Compound, System, Method, Remark, Result
Si–C cleavage reaction of Si(OH)₃-CH₂SiH₃ (a cluster modeling SiC or SiCO) with HF in water, "1 further explicit water, etchant at 1 mol/L, dissociative path", ωB97M-V/SMD//B3LYP-D4, this method missed its lab check; the change with temperature is unreliable, Δ‡G at 80 °C (greatest increase from the reactants or any preceding local minimum) 173.6 kJ/mol; log10 of the Eyring rate constant per bond (s⁻¹) at 80 °C and 1 M etchant -12.8
wet-etch step in which aqueous H₃PO₄ breaks the Al-N bond of [Al(OH)₃-NH₂]⁻ (model cluster for AlN at high pH), "3 additional explicit water molecules, 1 M etchant, pathway in which the metal first binds the incoming group", ωB97M-V/SMD//B3LYP-D4, "this method missed its lab check; the change with temperature is unreliable; the metal has fewer neighbors than in many solids, so may react far more easily than its film; the metal may hold too few waters; ωB97M-V's barriers on metals are below measured ones", Δ‡G at 80 °C (greatest increase from the reactants or any preceding local minimum) 20.8 kJ/mol; log10 of the Eyring rate constant per bond (s⁻¹) at 80 °C and 1 M etchant 9.8; Δ‡G at 160 °C (greatest increase from the reactants or any preceding local minimum) 19.2 kJ/mol; log10 of the Eyring rate constant per bond (s⁻¹) at 160 °C and 1 M etchant 10.6
OH⁻-mediated Si–O bond scission in the SiO₂ model cluster Si(OSiH₃)₂F-OSiH₃ in water, "explicit solvation by 3 further H2O, 1 mol dm⁻³ etchant, by an associative mechanism", ωB97M-V/SMD//B3LYP-D4, this method missed its lab check; the change with temperature is unreliable, Δ‡G at 80 °C (greatest increase from the reactants or any preceding local minimum) 53.3 kJ/mol; log10 of the Eyring rate constant per bond (s⁻¹) at 80 °C and 1 M etchant 5.0
aqueous cleavage of the Si-O bond of Si(OH)3-OH by HF2⁻ with NH4⁺, "explicit solvation by 3 extra waters, 1 molar etchant in preassociated form, associative channel", ωB97M-V/SMD//B3LYP-D4, this method missed its lab check; the change with temperature is unreliable, "Δ‡G at 80 °C (greatest increase from the reactants or any preceding local minimum) 59.5 kJ/mol; log₁₀(k_TST/s⁻¹) per bond (80 °C, [preassociated etchant] = 1 M) 4.1"
"aqueous-phase rupture of the Si–O linkage by H2O, facilitated by H₃PO₄, in tin silicate modeled as the cluster Si(OH)₃-OSn(OH)₃", "explicit solvation by 3 further H2O, 1 mol dm⁻³ etchant, by an associative mechanism", ωB97M-V/SMD//B3LYP-D4, "this method missed its lab check; the change with temperature is unreliable; the metal has fewer neighbors than in many solids, so may react far more easily than its film; the metal may hold too few waters; forms with a further bridge, which can be much lower, were left out", Δ‡G at 80 °C (greatest increase from the reactants or any preceding local minimum) 60.4 kJ/mol; log10 of the Eyring rate constant per bond (s⁻¹) at 80 °C and 1 M etchant 3.9; Δ‡G at 160 °C (greatest increase from the reactants or any preceding local minimum) 62.8 kJ/mol; log10 of the Eyring rate constant per bond (s⁻¹) at 160 °C and 1 M etchant 5.4
aqueous cleavage of the As-O bond of As(OH)2-OAs(OH)2 (a cluster model of the native oxide of a III-V compound of As) by H2O2 (keeping its O-O bond), "3 more waters included explicitly, 1 mol dm⁻³ etchant, proceeds directly with no adduct", ωB97M-V/SMD//B3LYP-D4, this method missed its lab check; the change with temperature is unreliable; a lower path may exist, Δ‡G at 80 °C (greatest increase from the reactants or any preceding local minimum) 98.8 kJ/mol; log10 of the Eyring rate constant per bond (s⁻¹) at 80 °C and 1 M etchant -1.7
aqueous oxidation of the Si-H bond of SiH(SiH3)2-H (a cluster model of silicon) by H2O2 with HF, "3 additional explicit water molecules, 1 M preassociated etchant, single-step oxidation", ωB97M-V/SMD//B3LYP-D4, "this method missed its lab check; the change with temperature is unreliable; B3LYP-D4 and ωB97M-V disagree, so the saddle may be misplaced; probably too high, as this functional overestimates saddles with a long O-O bond", "Δ‡G at 80 °C (greatest increase from the reactants or any preceding local minimum) 174.5 kJ/mol; log₁₀(k_TST/s⁻¹) per bond (80 °C, [preassociated etchant] = 1 M) -13.0"
the aqueous cleavage of the Ge-Si bond of Ge(GeH3)(SiH3)(OH)-SiH3 (a cluster model of SiGe) by HF, "3 further explicit waters, etchant at 1 mol/L, direct path with no adduct", ωB97M-V/SMD//B3LYP-D4, this method missed its lab check; the change with temperature is unreliable; ωB97M-V's barriers for Ge and SiGe are far above those from measured etch rates, Δ‡G at 80 °C (greatest increase from the reactants or any preceding local minimum) 164.0 kJ/mol; log10 of the Eyring rate constant per bond (s⁻¹) at 80 °C and 1 M etchant -11.4
reaction in which HO₂⁻ in water oxidizes the silicon–silicon bond of the Si model cluster Si(OH)₃-SiH₃, "stepwise oxidative pathway, 1 M etchant, 4 added explicit waters", ωB97M-V/SMD//B3LYP-D4, this method missed its lab check; the change with temperature is unreliable, Δ‡G at 80 °C (greatest increase from the reactants or any preceding local minimum) 42.4 kJ/mol; log10 of the Eyring rate constant per bond (s⁻¹) at 80 °C and 1 M etchant 6.6
the aqueous oxidation of the Si-Si bond of SiH(SiH3)(OH)-SiH3 (a cluster model of silicon) by peracetic acid, "3 further explicit waters, etchant at 1 mol/L, multistep oxidation", ωB97M-V/SMD//B3LYP-D4, this method missed its lab check; the change with temperature is unreliable, Δ‡G at 80 °C (greatest increase from the reactants or any preceding local minimum) 95.7 kJ/mol; log10 of the Eyring rate constant per bond (s⁻¹) at 80 °C and 1 M etchant -1.3
NH₂O⁻-mediated Si–O bond scission in the SiO₂ model cluster Si(OSiH₃)(OH)₂-OSiH₃ in water, "explicit solvation by 3 further H2O, 1 mol dm⁻³ etchant, by an associative mechanism", ωB97M-V/SMD//B3LYP-D4, this method missed its lab check; the change with temperature is unreliable, Δ‡G at 80 °C (greatest increase from the reactants or any preceding local minimum) 59.0 kJ/mol; log10 of the Eyring rate constant per bond (s⁻¹) at 80 °C and 1 M etchant 4.1
aqueous oxidation of the Si-H bond of Si(AsH2)(SiH3)(OH)-H (a cluster model of silicon with arsenic) by H2O2, "stepwise oxidative pathway, 1 M etchant, 3 added explicit waters", ωB97M-V/SMD//B3LYP-D4, this method missed its lab check; the change with temperature is unreliable, Δ‡G at 80 °C (greatest increase from the reactants or any preceding local minimum) 138.6 kJ/mol; log10 of the Eyring rate constant per bond (s⁻¹) at 80 °C and 1 M etchant -7.6
HF-mediated hydrolysis of the Si–Br bond on halogen-etched silicon in aqueous media (cluster model: Si(SiH₃)₃–Br), "explicit solvation by 3 further H2O, 1 mol dm⁻³ etchant, by an associative mechanism", ωB97M-V/SMD//B3LYP-D4, "this method missed its lab check; the change with temperature is unreliable; rough, as its top isn't a saddle", "activation free energy at 80 °C (largest rise from the reactants or any earlier minimum, on or off the pathway) 48.8 kJ/mol; log10 of the Eyring rate constant per bond (s⁻¹) at 80 °C and 1 M etchant 5.6"
the aqueous cleavage of the Si-O bond of Si(OH)3-OSiH3 (a cluster model of SiO2) by water (helped by H2PO4⁻), "3 further explicit waters, etchant at 1 mol/L, associative path", ωB97M-V/SMD//B3LYP-D4, this method missed its lab check; the change with temperature is unreliable, Δ‡G at 80 °C (greatest increase from the reactants or any preceding local minimum) 67.2 kJ/mol; log10 of the Eyring rate constant per bond (s⁻¹) at 80 °C and 1 M etchant 2.9; Δ‡G at 160 °C (greatest increase from the reactants or any preceding local minimum) 82.0 kJ/mol; log10 of the Eyring rate constant per bond (s⁻¹) at 160 °C and 1 M etchant 3.1
aqueous cleavage of the Si-O bond of SiH2(OH)-OSiH3 (a cluster model of hydrogen silsesquioxane) by water (helped by H3PO4), "explicit solvation by 3 further H2O, 1 mol dm⁻³ etchant, by an associative mechanism", ωB97M-V/SMD//B3LYP-D4, this method missed its lab check; the change with temperature is unreliable, Δ‡G at 80 °C (greatest increase from the reactants or any preceding local minimum) 90.3 kJ/mol; log10 of the Eyring rate constant per bond (s⁻¹) at 80 °C and 1 M etchant -0.5; Δ‡G at 160 °C (greatest increase from the reactants or any preceding local minimum) 107.0 kJ/mol; log10 of the Eyring rate constant per bond (s⁻¹) at 160 °C and 1 M etchant 0.0
OH⁻-mediated In–N bond scission in the InN model cluster In(OH)₂(H₂O)-NHIn(OH)₂(H₂O) in water, "3 extra explicit H2O, [etchant] = 1 M, hydrolysis pathway", ωB97M-V/SMD//B3LYP-D4, "this method missed its lab check; the change with temperature is unreliable; the metal has fewer neighbors than in many solids, so may react far more easily than its film; the metal may hold too few waters; ωB97M-V's barriers on metals are below measured ones; forms with a further bridge, which can be much lower, were left out", Δ‡G at 80 °C (greatest increase from the reactants or any preceding local minimum) 57.1 kJ/mol; log10 of the Eyring rate constant per bond (s⁻¹) at 80 °C and 1 M etchant 4.4
the aqueous cleavage of the Si-Si bond of Si(SiH3)3-SiH3 (a cluster model of silicon) by F⁻, "3 further explicit waters, etchant at 1 mol/L, direct path with no adduct", ωB97M-V/SMD//B3LYP-D4, this method missed its lab check; the change with temperature is unreliable, Δ‡G at 80 °C (greatest increase from the reactants or any preceding local minimum) 138.4 kJ/mol; log10 of the Eyring rate constant per bond (s⁻¹) at 80 °C and 1 M etchant -7.6
Si-H cleavage reaction between the OH⁻ anion and SiGe in aqueous media (cluster model: Si(GeH₃)₃-H), "explicit solvation by 3 further H2O, 1 mol dm⁻³ etchant, by an associative mechanism", ωB97M-V/SMD//B3LYP-D4, this method missed its lab check; the change with temperature is unreliable, Δ‡G at 80 °C (greatest increase from the reactants or any preceding local minimum) 89.1 kJ/mol; log10 of the Eyring rate constant per bond (s⁻¹) at 80 °C and 1 M etchant -0.3
OH⁻-mediated Si–O bond scission in the SiO₂ model cluster Si(OH)₃-OSi(OH)₃ in water, "explicit solvation by 6 further H2O, 1 mol dm⁻³ etchant, by an associative mechanism", ωB97M-V/SMD//B3LYP-D4, this method missed its lab check; the change with temperature is unreliable, Δ‡G at 80 °C (greatest increase from the reactants or any preceding local minimum) 59.4 kJ/mol; log10 of the Eyring rate constant per bond (s⁻¹) at 80 °C and 1 M etchant 4.1
"Ge(OH)₃-NH₂ + HF reaction in water (Ge–N cleavage, cluster model of an oxidized Ge nitride surface)", "explicit solvation by 3 further H2O, 1 mol dm⁻³ etchant, by an associative mechanism", ωB97M-V/SMD//B3LYP-D4, this method missed its lab check; the change with temperature is unreliable; a structure keeps a stray imaginary mode, Δ‡G at 80 °C (greatest increase from the reactants or any preceding local minimum) 34.4 kJ/mol; log10 of the Eyring rate constant per bond (s⁻¹) at 80 °C and 1 M etchant 7.8
"cleavage of the Si–O bond in Si(CH₃)(OH)₂-OSiH₃, a molecular model of low-k organosilicate glass, by aqueous HF", "explicit solvation by 3 further H2O, 1 mol dm⁻³ etchant, by an associative mechanism", ωB97M-V/SMD//B3LYP-D4, this method missed its lab check; the change with temperature is unreliable, Δ‡G at 80 °C (greatest increase from the reactants or any preceding local minimum) 82.3 kJ/mol; log10 of the Eyring rate constant per bond (s⁻¹) at 80 °C and 1 M etchant 0.7
the aqueous cleavage of the Si-O bond of Si(OH)3-OH by HF2⁻, "3 further explicit waters, etchant at 1 mol/L, associative path", ωB97M-V/SMD//B3LYP-D4, this method missed its lab check; the change with temperature is unreliable, Δ‡G at 80 °C (greatest increase from the reactants or any preceding local minimum) 60.1 kJ/mol; log10 of the Eyring rate constant per bond (s⁻¹) at 80 °C and 1 M etchant 4.0
aqueous-phase scission of the Si-C linkage by F⁻ in the Si(OH)₃-CH₃ cluster representing a low-κ organosilicate dielectric, "explicit solvation by 3 further H2O, 1 mol dm⁻³ etchant, by an associative mechanism", ωB97M-V/SMD//B3LYP-D4, this method missed its lab check; the change with temperature is unreliable, Δ‡G at 80 °C (greatest increase from the reactants or any preceding local minimum) 169.1 kJ/mol; log10 of the Eyring rate constant per bond (s⁻¹) at 80 °C and 1 M etchant -12.1
the aqueous oxidation of the Ge-H bond of GeH(GeH3)2-H (a cluster model of germanium) by HO2⁻, "3 further explicit waters, etchant at 1 mol/L, one-step oxidation", ωB97M-V/SMD//B3LYP-D4, "this method missed its lab check; the change with temperature is unreliable; B3LYP-D4 and ωB97M-V disagree, so the saddle may be misplaced; probably too high, as this functional overestimates saddles with a long O-O bond; ωB97M-V's barriers for Ge and SiGe are far above those from measured etch rates", Δ‡G at 80 °C (greatest increase from the reactants or any preceding local minimum) 142.6 kJ/mol; log10 of the Eyring rate constant per bond (s⁻¹) at 80 °C and 1 M etchant -8.2
nucleophilic cleavage by F⁻ of the Si–N bond in the Si(OH)₃-NHSiH₃ cluster model of Si3N4 in aqueous media, "1 further explicit water, etchant at 1 mol/L, associative path", ωB97M-V/SMD//B3LYP-D4, "this method missed its lab check; the change with temperature is unreliable; with so few waters the separated reactants lie too high, so the etchant seems too reactive; ωB97M-V's Si-N barriers are far below those from measured etch rates", Δ‡G at 80 °C (greatest increase from the reactants or any preceding local minimum) 48.5 kJ/mol; log10 of the Eyring rate constant per bond (s⁻¹) at 80 °C and 1 M etchant 5.7
Si–Ge oxidation by HO₂⁻(aq) in SiGe modeled as the SiHF₂-GeH₃ cluster, "stepwise oxidative pathway, 1 M etchant, 3 added explicit waters", ωB97M-V/SMD//B3LYP-D4, this method missed its lab check; the change with temperature is unreliable; ωB97M-V's barriers for Ge and SiGe are far above those from measured etch rates, Δ‡G at 80 °C (greatest increase from the reactants or any preceding local minimum) 39.2 kJ/mol; log10 of the Eyring rate constant per bond (s⁻¹) at 80 °C and 1 M etchant 7.1
OH⁻-mediated Ge–Si bond scission in the SiGe model cluster GeH(SiH₃)₂-SiH₃ in water, "3 more waters included explicitly, 1 mol dm⁻³ etchant, proceeds directly with no adduct", ωB97M-V/SMD//B3LYP-D4, this method missed its lab check; the change with temperature is unreliable; ωB97M-V's barriers for Ge and SiGe are far above those from measured etch rates, Δ‡G at 80 °C (greatest increase from the reactants or any preceding local minimum) 137.1 kJ/mol; log10 of the Eyring rate constant per bond (s⁻¹) at 80 °C and 1 M etchant -7.4
the aqueous cleavage of the Si-O bond of SiH2(OH)-OSiH3 (a cluster model of hydrogen silsesquioxane) by HF with H3O⁺, "3 further explicit waters, etchant at 1 mol/L, its parts already together, associative path", ωB97M-V/SMD//B3LYP-D4, this method missed its lab check; the change with temperature is unreliable, "Δ‡G at 80 °C (greatest increase from the reactants or any preceding local minimum) 69.1 kJ/mol; log₁₀(k_TST/s⁻¹) per bond (80 °C, [preassociated etchant] = 1 M) 2.7"
cleavage of the Si–N bond of the silicon nitride cluster model Si(NH₂)₂F-NHSiH₃ by H₃PO₄ in aqueous solution, "no further explicit waters, etchant at 1 mol/L, associative path", ωB97M-V/SMD//B3LYP-D4, "this method missed its lab check; the change with temperature is unreliable; probably overstates the barrier, as another protonated group would leave first; ωB97M-V's Si-N barriers are far below those from measured etch rates", "activation free energy at 80 °C (largest rise from the reactants or any earlier minimum, on or off the pathway) 51.6 kJ/mol; log10 of the Eyring rate constant per bond (s⁻¹) at 80 °C and 1 M etchant 5.2; activation free energy at 160 °C (largest rise from the reactants or any earlier minimum, on or off the pathway) 50.8 kJ/mol; log10 of the Eyring rate constant per bond (s⁻¹) at 160 °C and 1 M etchant 6.8"
HF-induced Si–Si bond scission in the silicon model cluster SiH₂F–SiH₃ in the aqueous phase, "explicit solvation by 3 further H2O, 1 mol dm⁻³ etchant, by an associative mechanism", ωB97M-V/SMD//B3LYP-D4, this method missed its lab check; the change with temperature is unreliable, Δ‡G at 80 °C (greatest increase from the reactants or any preceding local minimum) 92.0 kJ/mol; log10 of the Eyring rate constant per bond (s⁻¹) at 80 °C and 1 M etchant -0.7
the aqueous cleavage of the Si-N bond of Si(NH2)(OH)2-NHSiH3 (a cluster model of silicon nitride) by OH⁻, "3 further explicit waters, etchant at 1 mol/L, associative path", ωB97M-V/SMD//B3LYP-D4, "this method missed its lab check; the change with temperature is unreliable; probably overstates the barrier, as another protonated group would leave first; ωB97M-V's Si-N barriers are far below those from measured etch rates", Δ‡G at 80 °C (greatest increase from the reactants or any preceding local minimum) 55.6 kJ/mol; log10 of the Eyring rate constant per bond (s⁻¹) at 80 °C and 1 M etchant 4.6
Si–Si bond cleavage by water in the Si cluster model Si(SiH₃)₂(OH)-SiH₃ in the aqueous phase, "no further explicit waters, etchant at 1 mol/L, direct path with no adduct", ωB97M-V/SMD//B3LYP-D4, this method missed its lab check; the change with temperature is unreliable, Δ‡G at 80 °C (greatest increase from the reactants or any preceding local minimum) 151.6 kJ/mol; common logarithm of the transition-state theory (TST) rate per bond per second in pure water at 80 °C -9.6; Δ‡G at 160 °C (greatest increase from the reactants or any preceding local minimum) 159.2 kJ/mol; common logarithm of the transition-state theory (TST) rate per bond per second in pure water at 160 °C -6.2